Simulation summary

Q: What does r2SCAN on r2SCAN+rVV10 geometries give for the adsorbed product of the step CCTBA → CO* + C11H10Co2O5* (CCTBA dissociates at its Co-C bond) on bare Co(0001) (coverage 1.19 per nm²) (remark: the product may have lower forms)?
A: The work function with the adsorbate is 4.68 eV.